First-principles data

compound  symmetry  system  method  remark  electron affinity [eV]  lab value
Ga2O3  Pbcn  (010) surface, 5.0 Å film  LDA  -  5.55  Ga2O3 (C2/m): electron affinity = 4 eV
Zr₃Se₄Te₂  C2/m  two-dimensional structure, 1 layer  MS1  -  4.94  -
In₂Al₃N₅ (100) surface  C2  10.9 Å film  PBEsol  -  3.56  -
ZnTa2O6  P42/mnm  (001) surface, 18.3 Å film  PBEsol  -  4.74  -
HgIn₄P₄S (11-20) surface  R3m  4.2 Å film  PBEsol  -  3.71  -
CoVO₄ (001) surface  C2/m  11.8 Å film  HISS  -  5.03  -
KNaSmNbO₅ (100) surface  P4/nmm  5.6 Å film  r²SCAN  -  3.17  -
InGa₃Se₄  Cm  two-dimensional structure, 2 layers  r²SCAN+D3(BJ)  doubtful  4.09  -
RbSr₂TaO₅ (010) surface  Immm  12.5 Å film  MS-PBEl  -  2.40  -
B₄PAs₂Sb (010) surface  Cm  8.5 Å film  r²SCAN  -  4.74  -
HfPo (10-10) surface  P6₃/mmc  12.8 Å film  TASK  -  3.05  -
Ca₂MgS₃ (100) surface  Immm  11.6 Å film  r²SCAN  -  2.44  -
MgO (11-20) surface  P6₃mc  8.1 Å film  r²SCAN  -  2.17  MgO (Fm-3m): electron affinity = 1 eV
GaF3  -  (10-10) film, about 7 Å thick, with Br for the outermost F  LDA  -  4.41  -
BaMgO₂ (001) surface  Pnma  12.0 Å film  PBEsol  -  1.94  -
NaAg₂Cl₃ (100) surface  I4/mmm  5.8 Å film  AM05  -  3.39  -
Al₄PAs₃ (11-20) surface  P3m1  9.9 Å film  PBEsol  -  3.99  -
TaN  I41md  (110) surface, 9.2 Å film  MS0  -  2.64  -
Pb₅Sn₂S₇ (001) surface  P-1  9.2 Å film  PBEsol  -  4.03  -
YNiO3  Pnma  (100) surface, 5.5 Å film  PBEsol  -  5.13  -
VOF (001) surface  P4₁2₁2  4.6 Å film  r²SCAN+D3(BJ)-ATM  -  3.54  -
Sr2CeO4  Pbam  (100) surface, 15.2 Å film  HSE06  -  2.60  -
LaAgOSe (100) surface  P4/nmm  8.2 Å film  vdW-DF2  -  3.44  -
Sr₂CrN₃ (001) surface  P-1  6.0 Å film  r²SCAN+rVV10  -  1.76  -
NaBaAgSnSe4  I-4  (100) surface, 3.7 Å film  PBEsol+D3(BJ)+SOC  -  3.90  -
CdHg2S2Se  Cmc21  (010) surface, 7.3 Å film  SG4  -  4.47  -
InCdTiCl₆ (11-20) surface  P312  6.6 Å film  PBEsol  -  4.16  -
GaO  Immm  (010) surface, 6.0 Å film  r²SCAN  -  2.94  -
Cd4HgS4Te  Cm  (010) surface, 6.3 Å film  LDA  -  4.22  -
In₂Ga₆Se₇S  Cm  two-dimensional structure, 1 layer  HISS  -  3.55  -
SrSn5Te6  C2/m  (010) surface, 20.2 Å film  SG4  -  4.28  -
CdO (100) surface  I4/mcm  7.6 Å film  PBEsol  -  4.88  -